{"formula": "LiIr3", "sg": "Imm2", "case": "(100) surface, 4.0 Å film", "xc": "optB88-vdW", "density of states within about 0.2 eV of the Fermi energy [states/eV per atom]": 1.279}
{"formula": "TiAl2", "sg": "Cmmm", "case": "(100) surface, 3.9 Å film", "xc": "DFT (LDA)", "density of states within about 0.2 eV of the Fermi energy [states/eV per atom]": 0.812}
{"formula": "FeCoB₂ (iron cobalt boride)", "sg": "Pmn2₁", "case": "(100) face, 9.0 Å thick film", "xc": "DFT-PBEsol", "density of states within about 0.2 eV of the Fermi energy [states/eV per atom]": 0.610, "spin polarization near the Fermi level [%]": -57.53, "highest spin magnetic moment among all atomic sites [μB]": 1.973}
{"formula": "ordered Hf₀.₅Ti₀.₅Si(010)", "sg": "P2₁/m", "case": "7.4 Å thick film", "xc": "WC", "density of states within about 0.2 eV of the Fermi energy [states/eV per atom]": 0.609}